Calculated properties

- bare Co(0001) surface, surface Co atom (bonded to 9 Co, and to O of the adsorbate; 0.1 Å above the adsorbate-free surface's top heavy atom; one of 2 alike) beside intact adsorbed acetic acid, at a coverage of 1.19/nm²: r2SCAN ΔSCF on r2SCAN+rVV10 geometries (remark: its calibration, in a metal, may not carry over; about the mean of a spin-split line) cobalt 2p3/2 electron binding energy below the Fermi level after calibration against a single experimental peak 778.26 eV